DFT results

Calculations on Ir2O6Si in P63/mcm with DFT-r2SCAN (remark: the magnetic order is undecided) yield a largest atomic moment of 0.54 μB, a magnetisation of 0.00 T, a size of the spin polarisation at Fermi level of 0.00 % and a lead of parallel spins over the best other order of 0.0 meV per magnetic atom.
Calculations on the yttrium bismuth iridium oxide YBiIrO5 in Pnma with r2SCAN+rVV10 (remark: the magnetic order is undecided) yield a largest atomic moment of 0.06 μB, a magnetisation of 0.01 T, a size of the spin polarisation at Fermi level of 14 % and a lead of parallel spins over the best other order of 2 meV per magnetic atom.